r2SCAN predicts that Sn3SiO8 (#148) has an orientationally averaged effective hole mass (harmonic average) of 2.201 m_e.
GLLB-SC gives Zn2InGaO5 (#194) an orientationally averaged effective hole mass (harmonic average) of 2.167 m_e.
PBE predicts that SnSiO4 (#216) (remark: doubtful) has an orientationally averaged effective hole mass (harmonic average) of 2.583 m_e.
BLYP predicts that MgZnO2 (#8) (under uniaxial strain of +4.5% in the [010] direction, other dimensions fixed) has an orientationally averaged effective hole mass (harmonic average) of 1.037 m_e.
PBE gives Pb3Ti2O7 (I4/mmm) (on the lattice of Pb3Zr2O7) (remark: doubtful) an orientationally averaged effective hole mass (harmonic average) of 2.487 m_e.
r2SCAN predicts that ScSr2NbO6 (P4/mmm) (remark: doubtful) has an orientationally averaged effective hole mass (harmonic average) of 1.467 m_e.
PBE predicts that NaInBr4 (R-3m) has an orientationally averaged effective hole mass (harmonic average) of 2.209 m_e.
PBEsol predicts that BaSrHf2O6 (P4/mmm) (+3% biaxial strain in the (110) plane) (remark: doubtful) has an orientationally averaged effective hole mass (harmonic average) of 1.232 m_e and an E(ε) − E(0) of 24.58 meV per atom.
PBE predicts that In2GeSiO7 (Cm) (remark: doubtful) has an orientationally averaged effective hole mass (harmonic average) of 1.697 m_e.
PBEsol predicts that Ag6GaAlF12 (R-3m) (remark: doubtful) has an orientationally averaged effective hole mass (harmonic average) of 4.481 m_e.
PBEsol gives Sc2GeSiO7 (#8) an orientationally averaged effective hole mass (harmonic average) of 3.024 m_e.
PW91 gives Ca2TiSnO6 (#123) an orientationally averaged effective hole mass (harmonic average) of 1.469 m_e.
AM05 predicts that YScTa2O8 (P2) (+1.6% biaxial strain in the (001) plane) has an orientationally averaged effective hole mass (harmonic average) of 2.314 m_e, an E(ε) − E(0) of 4.584 meV per atom and a half-trace of the in-plane stress tensor (compression negative) of 3.763 GPa.
PBEsol predicts that SnSiSe4 (#5) ((010)-plane biaxial strain: -1.5%) has an orientationally averaged effective hole mass (harmonic average) of 0.830 m_e, an E(ε) − E(0) of 0.969 meV per atom and a half-trace of the in-plane stress tensor (compression negative) of -0.315 GPa.
PBE+D3(BJ) gives MgZn3S3Se (#160) (under uniaxial strain of +1.5% in the [1-100] direction, other dimensions fixed) an orientationally averaged effective hole mass (harmonic average) of 0.394 m_e.
r2SCAN gives Ca4AsBiO (I4mm) an orientationally averaged effective hole mass (harmonic average) of 0.305 m_e, a polycrystalline shear modulus in the Voigt-Reuss-Hill approximation of 37.49 GPa, a Hill-averaged Young's modulus of 90.41 GPa, an elastic modulus C11 of 110.8 GPa and an elastic modulus C12 of 28.21 GPa.